2H-WSe2, Cl(Se)–V(W) complex by HSE06 (remark: at or just beyond a band edge in HSE06) -> (+/0) donor level above the valence band 0.00 eV, (+/0) donor level below the conduction band 1.44 eV
(20-1) Cr5Se8 surface (C2/m, #12), outermost layer a half layer of Cr, subsurface 3 Se by r2SCAN -> Cr magnetic moment (topmost sites, within atomic spheres) 3.31 μ_B
ScYO3 (Ibca, #73), point defect Zr(Sc), 8c site (0.46, 0, 0.25) by DD-RSH-CAM -> full width at half maximum of the emission band at 300 K for hole capture at charge 0 0.77 eV
wurtzite GaN, Al(Ga)–Li(i) complex by HSE06 (remark: shallow levels aren't counted) -> equilibrium charge state over the whole gap 1 e
Ga7BN8 (Cm, #8), point defect C(N), 4b lattice site, (x, y, z) = (0.08, 0.28, 0.53), growth limit where this defect forms most easily by r2SCAN with HSE06 band edges -> defect formation energy at the valence band maximum (q = +3) 0.62 eV, defect formation energy at the valence band maximum (q = +2) 1.92 eV, defect formation energy at the valence band maximum (q = 0) 2.04 eV, defect formation energy at the valence band maximum (q = -1) 3.24 eV
(10-11) IrLa6O12 surface (R-3, #148), outermost layer O, subsurface LaO by r2SCAN -> Ir magnetic moment (topmost sites, within atomic spheres) 1.16 μ_B
zinc-blende SiC, point defect Li(i) by r2SCAN with HSE06 band edges -> (+/0) donor level below the conduction band 0.04 eV
(20-1) SnIn2Se4 surface (C2/m, #12), outermost layer Se, subsurface In, Se and Sn by r2SCAN+rVV10 -> isotropic surface stress f (tensile positive) 0.9 N/m